Simulation summary

* alpha-quartz SiO2 (P3221), interstitial K, in its lowest form at each charge: DFT-r2SCAN (remark: a doubtful state; depends on the cell's size; not checked against measurements) pressure coefficient of the (+1/-1) charge transition level with respect to the valence band edge 75 meV/GPa, pressure coefficient of the depth of the (+1/-1) charge transition level below the conduction band edge 18 meV/GPa